1. bare (010) surface of NiSi (space group Pnma, b < a and b < c), Br atom (in Br3Ti; bonded to Ti, and to Ni of the surface; one of 2 alike) of reacted TiBr4 (split into Br3Ti (on Ni and Si) and Br (on Si)), coverage 0.89 per nm²: r2SCAN+rVV10 (remark: the thin slab distorts; the surface is metastable, as it has a lower form; other products may be lower) r(Br-Ti) 2.48 Å, adsorbate–substrate bond distance d(Br–Ni) 2.48 Å, height along the surface normal, measured from the adsorbate-free slab's topmost heavy atom 2.7 Å